## Tc<sub>2</sub>AgRbO<sub>8</sub> (C2/m)
DFT-r2SCAN results
effective mass of holes in the b direction: 2.3 m_0
hole effective mass at 5° from the c axis: 48 m_0

## RbLiSiAs2 (C2/m)
r2SCAN+rVV10 results
effective mass of holes in the b direction: 0.27 m_0
m<sub>h</sub>* (∥ a): 1.1 m_0

## C<sub>6</sub>H<sub>20</sub>N<sub>2</sub>S<sub>6</sub> (P2/c)
r2SCAN+rVV10 results
valence-band hole effective mass at an angle of 9° to the reciprocal axis a*: 1.7 m_0
effective mass of holes in the b direction: 3.5 m_0
hole effective mass at 9° from the c axis: 4.4 m_0

## Au<sub>2</sub>Cs<sub>6</sub>H<sub>3</sub>Cl (C2/m)
r2SCAN+rVV10 results
effective mass of holes in the b direction: 0.87 m_0
m<sub>h</sub>* (5° from c*): 0.94 m_0
hole effective mass at 5 degrees from the crystallographic a direction: 1.4 m_0

## WBe<sub>3</sub>N<sub>4</sub> (Pmn2<sub>1</sub>)
DFT-r2SCAN results
effective mass of holes in the b direction: 1.4 m_0
m<sub>h</sub>* (∥ a): 1.6 m_0
c-axis hole mass m<sub>h</sub>,c: 2.5 m_0

## BaCa2Se3 (P-3m1)
r2SCAN+rVV10 results
effective mass of holes in the a–b plane: 0.85 m_0
c-axis hole mass m<sub>h</sub>,c: 0.55 m_0

## Cs<sub>2</sub>SeO<sub>3</sub> (P-3m1)
DFT-r2SCAN results
effective mass of holes in the a–b plane: 5.1 m_0
c-axis hole mass m<sub>h</sub>,c: 2.6 m_0

## pentahydrite (MgSO<sub>4</sub>·5H<sub>2</sub>O)
r2SCAN+rVV10 results
hole effective mass at 9 degrees from the crystallographic a direction: 4.7 m_0
hole effective mass at 7° from [01−1]: 11 m_0

## NpGe2F8 (C2/m)
r2SCAN+rVV10 results
hole effective mass at 13° from [10−1]: 15 m_0
effective mass of holes in the b direction: 22 m_0

## CsNi2Se3 (P-3m1)
r2SCAN+rVV10 results
effective mass of holes in the a–b plane: 2.5 m_0
c-axis hole mass m<sub>h</sub>,c: 4.0 m_0

## MgCaSrAsP (Cmc2<sub>1</sub>)
r2SCAN+rVV10 results
c-axis hole mass m<sub>h</sub>,c: 0.22 m_0
effective mass of holes in the b direction: 0.88 m_0
m<sub>h</sub>* (∥ a): 1.4 m_0

## ReRb<sub>2</sub>H<sub>9</sub> (P-62m)
DFT-r2SCAN results
c-axis hole mass m<sub>h</sub>,c: 4.3 m_0